Calculated properties

Crystal & System & Method & Remark & Core-level Si 2p3/2 binding energy (from the vacuum level of the adsorbate-free surface, calibrated to one measured line) [eV] & Core-level Si 2p3/2 binding-energy shift (relative to the substrate's own line) [eV] \\
\hline
Si(100)-(2×1), with one OH and one H on each dimer, and every OH on the same side of the row & surface Si atom (bonded to H and 2 Si, and to C of the adsorbate; 1.4 Å below the adsorbate-free surface's top heavy atom) beside reacted butanal (inserted into a surface Si-Si bond), coverage 0.85 per nm² & HSE06 ΔSCF on r2SCAN+rVV10 geometries & other products may be lower & 104.01 & 0.33 \\